Calculated properties

Formula & Space group & Method & Density [g/cm³] & Mean distance to the nearest neighbour [Å] & Lattice constant a [Å] & Lattice constant b [Å] & Lattice constant c [Å] & Β of the conventional cell [°] \\
\hline
GaAl3In2P4As2 & C2 & HSE06 hybrid DFT & 3.951 & 2.426 & 5.671 & 17.09 & 5.671 & 90.28 \\